Simulation summary

According to r²SCAN+rVV10, Al4Ru6MoCr in Amm2 has a theoretical VBM–CBM gap of 0.00 eV. According to HSE, the Ge_Si defect in AuLuSi in P-6m2 (1/8 substitution) has a ΔE_sub of 0.01 eV. At the PET-OMAD-S (machine-learned potential) level, Au2Ag2Mg6Ba in Amm2 shows a polycrystalline shear wave velocity of 1.873 km s⁻¹ and a Debye temperature ΘD from the average sound velocity of 223.7 K. At the DFT-LDA level, a neutral F vacancy (next to 2 Bi, 8 F, 1 Hg and 1 Na) in NaHgBiF6 in P3 (27-atom cell, from the pure elements) (remark: doubtful: it includes the strain energy of another functional's geometry) shows a defect formation energy of 4.32 eV.